{"formula": "Fe4Co3Ni", "sg": "P4/mmm", "case": "+1.5% uniaxial strain along [110]", "xc": "PW91", "density of states within about 0.2 eV of the Fermi level [states/eV per atom]": 1.039, "spin polarisation near the Fermi level [%]": -71.39, "largest spin moment on one atom [μB]": 2.762}
{"formula": "SnTiSSe3", "case": "sheet", "xc": "DFT-PBEsol", "density of states within about 0.2 eV of the Fermi level [states/eV per atom]": 0.207}
{"formula": "PbHgO2", "sg": "Pmma", "case": "on the lattice of PbCdO2", "xc": "r2SCAN+rVV10", "density of states within about 0.2 eV of the Fermi level [states/eV per atom]": 0.176}
{"formula": "RhCo3", "sg": "P-6m2", "xc": "SCAN", "density of states within about 0.2 eV of the Fermi level [states/eV per atom]": 0.783, "mean Fermi velocity [10⁵ m/s]": 3.839, "spin polarisation near the Fermi level [%]": -58.36, "largest spin moment on one atom [μB]": 1.960}
{"formula": "LuPdIn", "sg": "P-62m", "case": "+2% biaxial strain in the (0001) plane, other dimensions held", "xc": "DFT-PBEsol", "density of states within about 0.2 eV of the Fermi level [states/eV per atom]": 0.642, "mean in-plane stress, positive in tension [GPa]": 4.396}
{"formula": "Co2ZrSi2", "sg": "I4/mmm", "xc": "DFT-PBEsol", "density of states within about 0.2 eV of the Fermi level [states/eV per atom]": 0.493}
{"formula": "ordered Hf0.8Zr0.2N", "sg": "I4/mmm", "case": "-1% biaxial strain in the (001) plane", "xc": "DFT-PBEsol", "density of states within about 0.2 eV of the Fermi level [states/eV per atom]": 0.297, "energy relative to the unstrained cell [meV/atom]": 5.162, "mean in-plane stress, positive in tension [GPa]": -7.392}
{"formula": "TaNbB2", "sg": "Amm2", "case": "+0.75% shear strain between [001] and [100]", "xc": "AM05", "density of states within about 0.2 eV of the Fermi level [states/eV per atom]": 0.220, "mean Fermi velocity [10⁵ m/s]": 6.150}
{"formula": "IrCuAl", "sg": "P3m1", "xc": "DFT-PBEsol", "density of states within about 0.2 eV of the Fermi level [states/eV per atom]": 0.440, "mean Fermi velocity [10⁵ m/s]": 5.581}
{"formula": "ordered Mg0.5Cd0.5Te", "sg": "P4/mmm", "xc": "DFT-PBEsol", "density of states within about 0.2 eV of the Fermi level [states/eV per atom]": 0.248, "mean Fermi velocity [10⁵ m/s]": 4.124}
{"formula": "CrNbCSi", "sg": "R3m", "case": "-2.4% biaxial strain in the (0001) plane", "xc": "vdW-DF-cx", "density of states within about 0.2 eV of the Fermi level [states/eV per atom]": 0.919, "mean Fermi velocity [10⁵ m/s]": 2.708, "spin polarisation near the Fermi level [%]": -6.26, "largest spin moment on one atom [μB]": 0.141}
{"formula": "ordered Si1.5Ge0.5C", "sg": "Imm2", "case": "-0.8% uniaxial strain along [100]", "xc": "DFT (LDA)", "density of states within about 0.2 eV of the Fermi level [states/eV per atom]": 0.137}